Calculations on the initial uptake of tetrakis(dimethylamido)hafnium after the inhibitor (dimethylamino)trimethylsilane (100 Pa; a layer with a one-molecule gap in each cell wherever it stays) on pristine W(110) compared to a-HfO2 with a surface OH density of 6.7 per nm² (precursor pressure at the surface 10 Pa) with transition-state theory on optB88-vdW//r2SCAN+rVV10 (no better than guessing on published processes) (remark: r2SCAN+rVV10 missed its lab check on sticking probabilities; first steps on ideal surfaces, not a film's selectivity; one patch of a glass that a learned potential made; this approach missed its lab check on selectivity; uptake on HfO2 is rough; uptake on W(110) may be too high) yield a log10 of the uptake rate on W(110) over that on HfO2 (150 °C) of 0.0 and a log10 of the uptake rate on W(110) over that on HfO2 (250 °C) of 0.1.